Simulation summary

ωB97M-V//r2SCAN+rVV10 predicts that SiCl₄ on α-quartz SiO₂(0001) with 9.7 F per nm² (molecular adsorption, coverage 0.70 nm⁻²) (remark: not checked against measurements) has an adsorption energy, negative when adsorption is favourable of -0.31 eV.